DFT results

Within transition-state theory on rev-vdW-DF2//r²SCAN+rVV10, the reaction O-Ni(C5H5)* + HCOOH → O-Ni(O2CH)* + CpH (co-reactant's ligand exchange; following O-H* + NiCp2 → O-Ni(C5H5)* + CpH; the grafted Ni is bonded to one O of the surface) on SiO2(101) surface (α-cristobalite) bearing 4.9 OH/nm² as single silanols (surface cell area 1.63 nm²) (remark: r2SCAN+rVV10 missed its lab check on barriers; a barrierless path may exist; a higher saddle may lie on the way; a spin crossing wasn't calculated; the products lie above the transition state) is found to have a common logarithm of the barrier-crossing frequency per free site, in s⁻¹, from the gas at 1 Torr and 100 °C of 2.2, a common logarithm of the barrier-crossing frequency per free site, in s⁻¹, from the gas at 1 Torr and 200 °C of 1.7, a common logarithm of the barrier-crossing frequency per free site, in s⁻¹, from the gas at 1 Torr and 300 °C of 1.4, a common logarithm of the barrier-crossing frequency per free site, in s⁻¹, from the gas at 1 Torr and 400 °C of 1.2, a log10 of the rate constant in s⁻¹ from the adsorbed state at 100 °C of 5.5 and a log10 of the rate constant in s⁻¹ from the adsorbed state at 200 °C of 6.9.
Within transition-state theory on HSE06-D3(BJ)//r²SCAN+rVV10, the reaction Si-H* + SbCl3 → Si-SbCl2* + HCl (ligand exchange on a hydrogen-ended surface) on Si(100)-(2×1) with H-Si-Si-H surface dimers (surface cell area 1.18 nm²) (remark: not checked against measurements; a lower path may exist) is found to have a common logarithm of the barrier-crossing frequency per free site, in s⁻¹, from the gas at 1 Torr and 100 °C of -15.3, a common logarithm of the barrier-crossing frequency per free site, in s⁻¹, from the gas at 1 Torr and 200 °C of -11.7, a common logarithm of the barrier-crossing frequency per free site, in s⁻¹, from the gas at 1 Torr and 300 °C of -9.3, a common logarithm of the barrier-crossing frequency per free site, in s⁻¹, from the gas at 1 Torr and 400 °C of -7.6, a log10 of the rate constant in s⁻¹ from the adsorbed state at 100 °C of -11.8 and a log10 of the rate constant in s⁻¹ from the adsorbed state at 200 °C of -6.6.